Calculated properties

W3Te2Se4, sheet | r2SCAN meta-GGA (remark: doubtful: the cell and its end members may not have kept one structure) | enthalpy of mixing from the two-dimensional end members WTe2 and WSe2 of the same structure type: 10.13 meV atom⁻¹